When Ba2CoCuO6 [P-3m1] (-4.5% uniaxial strain along [0001]) is calculated with CHGNet 0.3.0 (machine-learned potential), the average volume per atom is 13.7 Å3/atom.

When wurtzite SnC [P63mc] is calculated with WC, the calculated electronic band gap is 0.93 eV.